Calculated properties

At the rev-vdW-DF2 level, the bond-breaking step HCOOH* → CHOH* + oxygen adatom on rhodium (111) with a preadsorbed PF3 density of 3.0 nm⁻² (surface cell area 1.01 nm²) (remark: this method missed its lab check on clean surfaces' barriers; an adsorbed state may be short-lived; the barrier may be too high, as the path starts above the reactants' lowest state) shows a reverse reaction barrier with respect to separately adsorbed products of 0.78 eV. At the r2SCAN on HSE06 geometries level, N on O's site next to a vacancy of Al in theta-Al2O3 (C2/m) (charge -3, spin 1/2, on the Al site with 4 O at a mean 1.77 Å and the O site with 3 Al at a mean 1.83 Å, about Cs symmetry, nucleus: Al with 5 O at 1.87 to 2.06 Å and 1 N at 1.92 Å, 1.92 Å from the atom with the most spin, mean of 2 alike) shows an e²qQ/h of ²⁷Al of -6.71 MHz and an integrated spin magnetization in the atom's Voronoi volume of -0.001 electrons. According to r2SCAN+rVV10, a C atom (in C4H10AlO; bonded to 3 H and Al) of the adsorbed product of the step AlMe2(OiPr) → AlMe(OiPr)* + Me* on pristine p(2×2)-reconstructed Ge(100) with buckled dimers (at a coverage of 0.78/nm²) (remark: the product may have lower forms) has a minimum C–H bond length of 1.09 Å, a longest C–H bond of 1.10 Å, a C–Al bond length of 1.94 Å and a Δz above the uppermost heavy atom of the adsorbate-free surface of 1.6 Å. At the DFT-r2SCAN level, Ge on Si's site next to interstitial H in alpha-quartz SiO2 (P3221) (net spin 1 μB at charge 0 and 0 μB at charge -1) (remark: it has rearranged away from the named sites; one charge is never the lowest (negative U); such values missed their lab check) shows a Franck–Condon relaxation energy in charge state 0 after a vertical transition from charge state -1 of 1.52 eV, a S (q = 0, from the q = -1 geometry) of 46, a ħω_eff, charge state q = 0, along the 0/-1 configuration coordinate of 27 meV, a Franck–Condon relaxation energy in charge state -1 after a vertical transition from charge state 0 of 1.76 eV, a S (q = -1, from the q = 0 geometry) of 51 and a ħω_eff, charge state q = -1, along the 0/-1 configuration coordinate of 29 meV. According to r2SCAN-D4//ωB97X-D3(BJ), the gas-phase ligand exchange MoH2Cp2 + SiCl4 → MoHCp2Cl + SiHCl3 (remark: not checked against measurements) has a heat of reaction ΔH at 298 K of 25.9 kJ/mol. According to HSE06 ΔSCF on r2SCAN+rVV10 geometries, a surface Ga atom (bonded to 4 O, and to N of the adsorbate; 1.0 Å below the adsorbate-free surface's top heavy atom) beside the adsorbed product of the step O-Zr(NMe2)3* + H2O → O-Zr(NMe2)2(OH)* + HNMe2 (earlier: Zr(NMe2)4 binds at O-H and loses NMe2 as HNMe2) on non-crystalline InGaZnO4 carrying 6.9 OH per nm² of surface (at a coverage of 0.86/nm²) (remark: its lab check passed, but had no case like this; one small patch, and a learned potential made the glass; the surface is metastable, as it has a lower form; its calibration, in a metal, may not carry over; the product may have lower forms) has an EB(Ga 2p3/2) (adsorbate-free surface E_vac = 0, calibrated to one experimental line) of 1121.93 eV. At the LAK on r2SCAN geometries level, a Zn atom (bonded to 4 O; 2.80 Å from the defect) at interstitial H (charge +1; as a hydroxyl; nearest metals Zn at 2.5 Å, Ga at 2.5 Å, Ga at 2.5 Å, Ga at 2.6 Å and Zn at 2.8 Å) in amorphous gallium zinc oxide with an atomic Ga:Zn ratio of 1:1 (remark: such values missed their lab check; a learned potential made the glass; includes a lasting rearrangement of the glass) shows a QCC C_Q for Zn-67 of -12.2 MHz. According to LAK on r2SCAN geometries, a Ga atom (bonded to 4 O; 3.43 Å from the defect) at interstitial H (charge -1; as H on metal; nearest metals Ga at 1.6 Å, Ga at 2.1 Å, In at 3.1 Å, Ga at 3.3 Å and Ga at 3.4 Å) in amorphous mixed oxide of indium, gallium and zinc in the atomic proportions 1:4:1 (remark: such values missed their lab check; a learned potential made the glass; usually not the lowest form at this charge; includes a lasting rearrangement of the glass) has a gallium-71 quadrupolar coupling C_Q of 12.8 MHz.